Calculated properties

| Crystal | Symmetry | Case | Method | Result |
|---|---|---|---|---|
| thulium antimonide (TmSb) | P63/mmc, no. 194 | - | PBEsol | theoretical energy gap 0.00 eV |
| cadmium iodide (CdI2) | - | sheet | r2SCAN | E_vac − E_VBM 6.70 eV |
| sodium calcium aluminum arsenide (NaCaAlAs2) | Pmmm, no. 47 | - | PBE+D4 | atomic volume 28.1 Å3/atom |
| scandium gallium nitride (Sc2GaN3) | P-6m2, no. 187 | P3m1 ordering, 33% unlike pairs | HSE03 | theoretical energy gap 1.76 eV |